Computed values

1. Ag2 Ge1 S2 Te1 in Cmc21: TASK calculated excess of the least direct gap over the band gap in TASK 0.00 eV
2. Mg1 S4 Sm2 in Fd-3m: TASK (remark: 4f levels left out) calculated excess of the least direct gap over the band gap in TASK 0.00 eV
3. rhodium diarsenide in P21/c: TASK calculated excess of the least direct gap over the band gap in TASK 0.13 eV
4. B6 Ba3 O16 Si2 in P-1: TASK calculated excess of the least direct gap over the band gap in TASK 0.03 eV